Calculated properties

According to PBEsol on r2SCAN+rVV10 geometries, a free-standing (111) film of 6 cation layers cut from polar orthorhombic (Pca21) HfO2 (polar axis c, 1×2 cell, with 2 × (OH⁻ added on the positive face and H⁺ added on the negative face), doped with 2 Al for Hf and 1 O vacancy per 90 Å² cell, dopants in the middle layers) (remark: not checked against measurements) has an Al incorporation energy with corundum as the source and monoclinic HfO₂ as the sink of 1.496 eV per Al. According to LDA on r2SCAN+rVV10 geometries, a Pca2_1 ZrO₂ (111) slab in vacuum (6 cation layers) (polar axis c, with 1 × (OH⁻ added on the positive face and H⁺ added on the negative face), doped with 1 Al for Zr and 1 interstitial H per 46 Å² cell, dopants in the middle layers) (remark: not checked against measurements) has an Al doping energy ΔE with uptake of corundum Al2O3 and H₂O and release of m-ZrO₂ of 0.817 eV per Al.